{"formula": "Pt1 Ta2 W1", "sg": "P4/mmm", "xc": "PBEsol", "elastic Debye temperature θ_D [K]": 282.7}
{"formula": "Ba1 Be1 H1 P1", "sg": "P3m1", "xc": "r²SCAN", "volume [Å^3/atom]": 17.4}
{"formula": "La1 Na2 Sc1 Te4", "sg": "P2/m", "xc": "r²SCAN", "remark": "doubtful", "CBM effective mass [m_0]": 0.62}
{"formula": "Cd4 Hg1 Te5", "sg": "R3m", "case": "under +4.5% shear between [11-20] and [0001]", "xc": "r²SCAN", "remark": "without LO-TO splitting", "ω_max(Γ) [1/cm]": 156}
{"formula": "As4 In5 Sb1", "sg": "I-4", "case": "under +2.4% shear between [001] and [110]", "xc": "revM06", "remark": "doubtful: the step to a band edge, which was taken from another method's bands, may not hold here", "theoretical band-gap energy [eV]": 1.46}
{"formula": "Ba1 S5 Sr4", "sg": "I4/mmm", "xc": "LDA", "heat of formation [eV/atom]": -2.29}
{"formula": "Al1 In1 N2", "sg": "I-42d", "xc": "PBEsol on HSE06 bands+SOC", "in-plane (ab) hole mobility at 300 K [cm²/Vs]": 32.26, "μ_h (∥ c, 300 K) [cm²/Vs]": 53.92, "300 K mobility of holes in the loading direction [cm²/Vs]": 53.92, "300 K mobility of holes averaged over directions perpendicular to the stress [cm²/Vs]": 32.26}
{"formula": "cadmium tin diarsenide (CdSnAs2)", "sg": "P-4m2", "xc": "PBEsol", "volume [Å^3/atom]": 28.0}